Simulation summary

compound; space group; system; theory; remark; result
wurtzite GaN; P6_3mc; complex formed by a manganese substitutional on gallium and fluorine in an interstitial position, charge +1, spin 1, about Cs symmetry, nucleus: Ga with 4 N at 1.93 to 2.02 Å, 3.23 Å from the atom with the most spin; HSE06; may be spin-contaminated; "⁶⁹Ga quadrupole coupling constant 20.5 MHz; η_Q 0.02; local spin population from Voronoi analysis 0.008 electrons; PAW-sphere s spin population of the atom 0.003 electrons; p-orbital spin population in the atom's PAW sphere 0.006 electrons"
beta-Ga2O3; C2/m; Ca on Ga's site next to a vacancy of Ga, charge -1, spin 1/2, on the Ga site with 4 O at a mean 1.84 Å and the Ga site with 6 O at a mean 2.00 Å, about C1 symmetry, nucleus: Ga with 5 O at 1.87 to 2.05 Å, 3.85 Å from the atom with the most spin; DD-PBE0 on HSE06 geometries; -; "⁶⁹Ga quadrupole coupling constant 30.5 MHz; local spin population from Voronoi analysis 0.001 electrons"
α-quartz SiO2; -; complex formed by an aluminum substitutional on silicon and a gallium substitutional on silicon, charge -1, spin 1/2, about C1 symmetry, nucleus: Ga with 4 O at 1.78 to 1.90 Å, part of the defect, 1.9 Å from the atom with the most spin; r²SCAN on HSE06 geometries; -; "⁶⁹Ga quadrupole coupling constant 30.0 MHz; local spin population from Voronoi analysis -0.007 electrons"